Relaxed structures from a DFT study of V on Si's site at the Si core of the 90° Shockley partial in SiC (F-43m)

They can include metastable forms and reference structures, such as a clean host or a free molecule. Learned potentials proposed many of the starting structures, and made any amorphous part.

The defect in the dipole's cell (C288Si287V, charge +2, net moment 1 μB), relaxed in r2SCAN:
576
Lattice="15.0888 -15.1411 0.0158 16.9147 15.1411 -0.0209 0 0 12.3218" pbc="T T T"
C 12.054 -10.414 0.01
Si 13.835 -9.778 0.009
C 8.441 -7.882 0.017
C 13.823 -7.881 0.006
Si 15.608 -7.254 0.005
Si 10.238 -7.246 0.007
C 15.644 -5.362 0.005
C 20.928 -5.383 0.006
Si 22.701 -4.786 0.022
Si 6.593 -4.705 0.009
Si 12.092 -4.715 0.005
Si 17.435 -4.734 0.002
C 22.753 -2.902 0.023
C 27.844 -2.916 0.006
C 6.513 -2.807 0.006
C 12.195 -2.818 0.003
Si 2.864 -2.2 0.005
Si 14.046 -2.194 0.002
C 2.624 -0.309 0.024
C 14.297 -0.311 0.002
Si 6.039 0.37 0.024
C 16.281 2.213 -0.003
C 27.268 2.158 0.005
Si 18.085 2.844 -0.006
Si 29.042 2.829 -0.008
Si 12.831 2.905 -0.001
C 18.154 4.734 0
C 23.549 4.681 0.028
C 12.866 4.765 0.005
Si 25.351 5.326 0.004
Si 14.632 5.381 0.002
Si 19.951 5.353 0.004
C 9.339 7.242 -0.003
C 14.635 7.256 0.005
C 19.965 7.252 0.002
Si 11.104 7.855 0.019
Si 16.4 7.888 -0.001
Si 21.753 7.882 0.006
C 11.081 9.715 0.047
C 16.361 9.775 -0.005
C 21.728 9.788 -0.003
Si 12.826 10.356 0.005
Si 18.123 10.407 -0.008
C 18.026 12.299 -0.018
Si 14.468 12.908 -0.019
Si 10.939 0.504 0.124
Si 23.545 2.753 0.065
Si 24.523 -2.324 0.17
C 25.057 -0.5 0.605
Si 8.825 0.518 1.146
C 26.591 -0.493 1.315
C 13.053 -12.934 1.545
Si 14.812 -12.294 1.549
C 14.738 -10.405 1.548
C 20.031 -10.369 1.531
Si 16.504 -9.769 1.547
C 11.13 -7.887 1.547
C 16.491 -7.884 1.545
C 21.776 -7.884 1.539
Si 12.931 -7.256 1.548
Si 18.262 -7.25 1.544
C 12.967 -5.351 1.548
C 18.292 -5.369 1.543
C 7.544 -5.301 1.549
Si 20.068 -4.753 1.545
Si 9.359 -4.693 1.53
Si 14.777 -4.73 1.546
C 20.15 -2.87 1.539
C 3.805 -2.819 1.55
C 14.884 -2.835 1.546
C 9.432 -2.718 1.457
Si 16.705 -2.203 1.538
Si 11.382 -2.135 1.538
C 22.172 -0.383 1.489
C 16.939 -0.317 1.525
Si 18.768 0.312 1.497
Si 30.172 0.313 1.509
C 3.26 2.229 1.533
C 13.653 2.226 1.54
C 18.963 2.199 1.528
C 8.453 2.313 1.468
Si 20.798 2.803 1.533
Si 4.978 2.907 1.517
Si 15.435 2.856 1.539
Si 10.207 2.958 1.526
C 15.497 4.739 1.542
C 20.847 4.708 1.542
C 26.244 4.665 1.539
C 10.219 4.797 1.538
Si 6.695 5.405 1.509
Si 11.992 5.387 1.544
Si 17.278 5.369 1.54
C 22.665 7.25 1.549
C 17.289 7.259 1.54
Si 13.748 7.876 1.547
Si 19.068 7.887 1.54
C 13.712 9.75 1.548
C 19.036 9.784 1.535
Si 15.46 10.396 1.536
Si 20.81 10.422 1.533
C 15.369 12.281 1.523
Si 17.104 12.929 1.521
C 16.892 14.821 1.515
Si 11.131 -9.809 1.551
Si 23.546 -7.291 1.55
Si 7.541 -7.244 1.559
C 23.542 -5.446 1.559
Si 25.291 -4.837 1.625
Si 21.926 -2.273 1.553
Si 26.964 -2.329 1.554
Si 5.574 -2.154 1.56
C 5.33 -0.265 1.611
C 11.766 -0.286 1.587
Si 3.468 0.347 1.562
Si 13.523 0.342 1.556
Si 26.269 2.724 1.551
Si 22.654 5.323 1.567
C 11.988 7.245 1.556
C 25.263 -2.995 1.715
C 24.385 2.106 1.656
Si 23.921 0.231 1.869
C 9.163 -0.245 2.897
V 8.555 -2.072 3.024
C 29.28 -0.336 3.009
Si 21.343 0.268 3.019
Si 27.4 0.264 2.962
Si 7.578 2.95 3.014
C 7.581 4.797 3.043
C 15.714 -12.926 3.088
Si 17.46 -12.282 3.091
C 12.05 -10.422 3.088
C 17.394 -10.402 3.086
Si 13.833 -9.783 3.087
Si 19.147 -9.758 3.081
C 8.442 -7.886 3.097
C 13.823 -7.886 3.086
C 19.132 -7.889 3.083
Si 15.608 -7.256 3.085
Si 20.895 -7.273 3.08
Si 10.238 -7.248 3.086
C 15.646 -5.365 3.085
C 20.904 -5.418 3.085
C 10.262 -5.311 3.075
Si 22.67 -4.845 3.092
Si 6.634 -4.662 3.094
Si 12.091 -4.71 3.088
Si 17.435 -4.735 3.083
C 22.676 -3.02 3.089
C 27.847 -2.903 3.102
C 12.181 -2.804 3.096
C 17.537 -2.847 3.08
C 6.574 -2.699 3.092
Si 2.853 -2.202 3.087
Si 14.046 -2.19 3.091
Si 19.33 -2.224 3.077
C 2.624 -0.309 3.086
C 14.302 -0.306 3.11
C 19.547 -0.336 3.056
Si 0.817 0.325 3.07
Si 16.117 0.328 3.084
Si 10.922 0.393 3.091
C 16.288 2.213 3.078
C 21.66 2.156 3.096
C 27.244 2.163 3.064
C 5.827 2.342 3.067
C 11.032 2.26 3.061
Si 18.092 2.842 3.073
Si 29.031 2.818 3.06
Si 12.808 2.873 3.076
C 12.851 4.744 3.083
C 18.159 4.735 3.078
C 23.546 4.68 3.128
Si 25.351 5.321 3.086
Si 9.343 5.404 3.074
Si 14.624 5.37 3.082
Si 19.957 5.354 3.082
C 14.629 7.247 3.085
C 9.338 7.252 3.082
C 19.973 7.26 3.08
Si 11.107 7.85 3.102
Si 16.396 7.883 3.08
Si 21.765 7.893 3.085
C 11.09 9.7 3.129
C 16.357 9.77 3.076
C 21.751 9.818 3.076
Si 12.825 10.359 3.094
Si 18.118 10.404 3.073
C 18.019 12.294 3.063
Si 14.463 12.917 3.055
Si 6.002 0.497 3.202
Si 23.534 2.754 3.185
Si 24.357 -2.348 3.267
C 23.845 -0.514 3.731
Si 8.113 0.503 4.26
C 22.306 -0.503 4.405
C 26.734 -0.381 4.547
C 8.444 2.31 4.545
C 13.038 -12.938 4.622
Si 14.805 -12.299 4.626
C 14.734 -10.409 4.628
C 20.03 -10.366 4.629
Si 11.149 -9.786 4.63
Si 16.501 -9.772 4.627
C 11.14 -7.875 4.625
C 16.488 -7.887 4.626
C 21.778 -7.882 4.621
Si 12.936 -7.251 4.626
Si 18.259 -7.254 4.623
Si 23.547 -7.281 4.638
Si 7.54 -7.245 4.638
C 12.972 -5.35 4.623
C 18.287 -5.376 4.624
C 23.544 -5.43 4.645
C 7.546 -5.304 4.632
Si 20.062 -4.767 4.623
Si 9.36 -4.697 4.615
Si 14.78 -4.731 4.625
C 20.136 -2.894 4.621
C 3.788 -2.836 4.627
C 14.89 -2.84 4.627
C 9.426 -2.731 4.617
Si 21.908 -2.33 4.611
Si 26.959 -2.272 4.631
Si 5.542 -2.157 4.634
Si 16.706 -2.204 4.622
Si 11.335 -2.142 4.643
C 16.939 -0.318 4.622
Si 3.414 0.341 4.641
Si 18.747 0.316 4.603
Si 30.149 0.31 4.569
Si 13.462 0.352 4.646
C 3.255 2.229 4.619
C 13.641 2.227 4.621
C 18.95 2.205 4.617
Si 20.778 2.817 4.621
Si 26.339 2.804 4.637
Si 4.976 2.913 4.618
Si 10.201 2.913 4.597
Si 15.432 2.853 4.617
C 15.494 4.737 4.621
C 20.84 4.719 4.627
C 26.279 4.71 4.622
C 10.215 4.769 4.609
Si 22.647 5.335 4.649
Si 6.698 5.403 4.593
Si 11.986 5.377 4.625
Si 17.277 5.366 4.619
C 11.986 7.237 4.638
C 17.288 7.255 4.62
C 22.662 7.256 4.63
Si 13.747 7.87 4.627
Si 19.067 7.882 4.62
C 13.714 9.742 4.627
C 19.032 9.777 4.613
Si 15.459 10.396 4.615
Si 20.805 10.413 4.615
C 15.367 12.286 4.602
Si 17.104 12.931 4.601
C 16.889 14.824 4.582
Si 25.3 -4.825 4.683
C 25.278 -2.975 4.739
C 5.176 -0.288 4.677
C 11.586 -0.262 4.69
C 24.558 2.14 4.741
Si 24.988 0.257 4.953
C 7.83 -0.285 5.984
Si 21.517 0.258 6.048
Si 8.293 -2.138 6.11
C 19.635 -0.339 6.103
C 29.361 -0.339 6.125
Si 27.566 0.263 6.081
C 21.691 2.157 6.138
C 5.874 2.255 6.143
Si 7.586 2.936 6.102
C 7.58 4.785 6.126
Si 9.345 5.392 6.148
C 18.024 12.298 6.146
Si 14.468 12.908 6.143
C 15.709 -12.926 6.169
Si 17.455 -12.281 6.17
C 12.054 -10.414 6.172
C 17.395 -10.397 6.167
Si 13.835 -9.778 6.17
Si 19.146 -9.741 6.162
C 8.442 -7.883 6.178
C 13.823 -7.881 6.168
C 19.137 -7.871 6.163
Si 15.608 -7.254 6.167
Si 20.906 -7.254 6.162
Si 10.239 -7.249 6.165
C 15.645 -5.363 6.167
C 20.928 -5.383 6.167
C 10.269 -5.324 6.151
Si 22.701 -4.786 6.183
Si 6.593 -4.705 6.173
Si 12.092 -4.717 6.162
Si 17.435 -4.735 6.165
C 22.753 -2.902 6.184
C 27.844 -2.917 6.168
C 6.514 -2.807 6.162
C 12.194 -2.819 6.163
C 17.54 -2.845 6.163
Si 2.862 -2.2 6.174
Si 14.043 -2.196 6.165
Si 19.341 -2.222 6.154
C 2.619 -0.31 6.187
C 14.29 -0.312 6.168
Si 0.805 0.325 6.161
Si 16.101 0.327 6.154
Si 6.038 0.371 6.179
C 16.279 2.213 6.16
C 27.268 2.158 6.166
C 11.067 2.345 6.153
Si 18.085 2.844 6.156
Si 23.545 2.753 6.226
Si 29.042 2.829 6.154
Si 12.83 2.905 6.16
C 18.154 4.733 6.162
C 23.549 4.681 6.189
C 12.865 4.765 6.166
Si 25.351 5.325 6.166
Si 14.631 5.381 6.163
Si 19.951 5.352 6.166
C 9.339 7.241 6.158
C 14.634 7.255 6.166
C 19.965 7.252 6.163
Si 11.104 7.854 6.18
Si 16.399 7.888 6.16
Si 21.753 7.881 6.168
C 11.08 9.715 6.208
C 16.36 9.774 6.156
C 21.728 9.787 6.156
Si 12.826 10.356 6.166
Si 18.122 10.406 6.154
Si 24.523 -2.324 6.331
Si 10.932 0.509 6.282
C 25.057 -0.5 6.766
Si 8.799 0.516 7.346
C 26.591 -0.493 7.477
C 9.401 -2.733 7.607
C 22.173 -0.383 7.65
C 8.449 2.318 7.628
C 13.053 -12.934 7.707
Si 14.812 -12.293 7.71
C 14.738 -10.404 7.709
C 20.032 -10.368 7.691
Si 11.129 -9.806 7.713
Si 16.504 -9.769 7.708
C 11.128 -7.883 7.709
C 16.491 -7.884 7.706
C 21.777 -7.885 7.698
Si 12.929 -7.254 7.709
Si 18.262 -7.251 7.705
Si 23.547 -7.291 7.711
Si 7.541 -7.239 7.72
C 18.292 -5.37 7.705
C 23.542 -5.446 7.72
C 7.546 -5.299 7.707
C 12.963 -5.349 7.709
Si 20.068 -4.754 7.706
Si 9.36 -4.67 7.672
Si 14.773 -4.731 7.708
C 20.151 -2.871 7.701
C 3.82 -2.815 7.715
C 14.878 -2.836 7.71
Si 21.926 -2.273 7.714
Si 26.964 -2.329 7.715
Si 5.598 -2.153 7.729
Si 11.331 -2.155 7.688
Si 16.701 -2.204 7.701
C 11.73 -0.295 7.748
C 16.936 -0.318 7.687
Si 3.465 0.348 7.72
Si 13.499 0.34 7.718
Si 18.766 0.311 7.659
Si 30.171 0.313 7.671
C 3.261 2.229 7.693
C 13.644 2.223 7.701
C 18.961 2.199 7.689
Si 26.269 2.725 7.713
Si 20.798 2.803 7.694
Si 4.979 2.909 7.673
Si 15.43 2.854 7.701
Si 10.204 2.954 7.689
C 15.494 4.738 7.703
C 20.846 4.708 7.704
C 26.244 4.666 7.7
C 10.219 4.795 7.699
Si 22.654 5.324 7.728
Si 6.696 5.404 7.668
Si 11.991 5.385 7.706
Si 17.276 5.369 7.701
C 11.988 7.244 7.717
C 17.289 7.259 7.701
C 22.666 7.251 7.71
Si 13.747 7.875 7.708
Si 19.069 7.888 7.701
C 13.712 9.75 7.709
C 19.038 9.786 7.696
Si 15.46 10.395 7.697
Si 20.815 10.425 7.696
C 15.368 12.281 7.684
Si 17.104 12.929 7.684
C 16.89 14.822 7.677
Si 25.291 -4.837 7.786
C 5.335 -0.263 7.768
C 24.385 2.107 7.817
C 25.263 -2.995 7.876
Si 23.921 0.231 8.03
C 9.084 -0.278 9.077
Si 27.4 0.265 9.123
C 15.715 -12.925 9.249
C 12.05 -10.419 9.25
C 17.395 -10.401 9.247
Si 13.832 -9.781 9.248
Si 19.148 -9.758 9.241
C 13.822 -7.884 9.248
C 19.132 -7.889 9.243
Si 15.607 -7.256 9.246
Si 20.896 -7.273 9.241
Si 10.233 -7.234 9.246
C 15.644 -5.365 9.246
C 20.904 -5.418 9.246
C 10.252 -5.299 9.235
Si 12.078 -4.705 9.248
Si 17.433 -4.736 9.244
C 17.536 -2.848 9.241
Si 2.86 -2.201 9.248
Si 19.329 -2.224 9.238
Si 8.583 -2.111 9.187
C 2.627 -0.308 9.246
C 19.547 -0.336 9.217
C 29.279 -0.336 9.171
Si 0.817 0.326 9.23
Si 16.108 0.327 9.243
Si 21.343 0.268 9.179
C 11.015 2.24 9.224
C 16.284 2.212 9.238
C 27.244 2.164 9.225
C 5.827 2.345 9.226
Si 18.09 2.842 9.234
Si 29.031 2.82 9.221
Si 12.794 2.862 9.239
Si 7.58 2.957 9.177
C 12.846 4.737 9.244
C 18.159 4.735 9.239
C 7.58 4.801 9.204
Si 25.351 5.324 9.247
Si 9.344 5.404 9.235
Si 14.621 5.366 9.243
Si 19.957 5.356 9.243
C 14.628 7.245 9.246
C 9.338 7.252 9.243
C 19.976 7.263 9.241
Si 16.395 7.883 9.241
Si 21.769 7.899 9.246
C 16.358 9.77 9.237
C 21.76 9.828 9.236
Si 18.12 10.405 9.234
C 18.023 12.296 9.224
Si 14.462 12.917 9.216
Si 17.461 -12.281 9.251
C 8.44 -7.884 9.257
Si 22.67 -4.845 9.253
Si 6.646 -4.649 9.254
C 22.676 -3.02 9.25
C 27.847 -2.903 9.263
C 12.157 -2.803 9.256
C 6.643 -2.672 9.251
Si 14.025 -2.192 9.25
C 14.288 -0.308 9.267
Si 10.867 0.359 9.262
C 21.66 2.156 9.257
Si 23.534 2.755 9.346
C 23.546 4.681 9.289
Si 11.107 7.85 9.263
C 11.09 9.699 9.29
Si 12.825 10.359 9.255
Si 24.357 -2.348 9.428
Si 5.989 0.505 9.351
C 23.845 -0.514 9.892
Si 8.122 0.523 10.433
C 22.306 -0.503 10.565
C 26.734 -0.38 10.708
Si 30.149 0.31 10.73
C 8.438 2.322 10.715
C 16.89 14.824 10.743
C 13.038 -12.937 10.782
Si 14.806 -12.298 10.787
C 14.734 -10.408 10.789
C 20.031 -10.366 10.79
Si 11.148 -9.782 10.791
Si 16.502 -9.772 10.788
C 11.137 -7.868 10.786
C 16.488 -7.887 10.787
C 21.778 -7.881 10.783
Si 18.259 -7.255 10.784
Si 23.547 -7.281 10.799
Si 7.54 -7.239 10.798
Si 12.934 -7.248 10.787
C 18.287 -5.377 10.785
C 23.544 -5.429 10.806
C 7.546 -5.302 10.795
C 12.967 -5.348 10.785
Si 20.062 -4.768 10.784
Si 25.3 -4.825 10.844
Si 9.357 -4.67 10.788
Si 14.776 -4.73 10.785
C 20.136 -2.894 10.781
C 3.805 -2.831 10.782
C 14.884 -2.839 10.783
C 9.395 -2.734 10.791
Si 21.908 -2.33 10.772
Si 26.958 -2.272 10.792
Si 5.569 -2.156 10.783
Si 11.297 -2.154 10.813
Si 16.703 -2.204 10.781
C 5.185 -0.285 10.835
C 16.937 -0.318 10.779
Si 3.416 0.344 10.798
Si 13.449 0.346 10.806
Si 18.746 0.315 10.762
C 3.256 2.23 10.78
C 13.637 2.224 10.782
C 18.949 2.204 10.777
Si 20.778 2.818 10.781
Si 26.339 2.805 10.798
Si 4.977 2.914 10.783
Si 10.199 2.911 10.76
Si 15.429 2.851 10.778
C 15.493 4.736 10.782
C 20.84 4.719 10.788
C 26.279 4.712 10.783
C 10.215 4.769 10.771
Si 22.647 5.336 10.81
Si 6.698 5.404 10.756
Si 11.986 5.376 10.787
Si 17.276 5.366 10.78
C 11.986 7.237 10.799
C 17.289 7.256 10.781
C 22.663 7.258 10.791
Si 13.747 7.869 10.788
Si 19.068 7.884 10.78
C 13.715 9.742 10.788
C 19.035 9.78 10.774
Si 15.46 10.396 10.776
Si 20.811 10.417 10.774
C 15.367 12.286 10.762
Si 17.104 12.931 10.76
C 25.278 -2.975 10.9
C 11.578 -0.271 10.853
C 24.558 2.141 10.902
Si 24.988 0.258 11.114
C 7.815 -0.28 12.137
Si 8.286 -2.13 12.241
Si 21.516 0.258 12.208
Si 27.566 0.263 12.242
C 15.709 -12.926 12.329
Si 17.455 -12.281 12.332
C 17.395 -10.397 12.328
Si 19.146 -9.741 12.324
C 19.138 -7.871 12.324
Si 20.906 -7.253 12.323
C 10.266 -5.317 12.32
C 17.54 -2.845 12.321
Si 19.341 -2.221 12.313
C 19.635 -0.339 12.262
C 29.362 -0.339 12.286
Si 0.807 0.325 12.32
Si 16.103 0.327 12.312
C 21.691 2.157 12.298
C 5.873 2.256 12.307
C 11.071 2.345 12.315
Si 7.583 2.941 12.267
C 7.579 4.789 12.291
Si 9.344 5.393 12.309
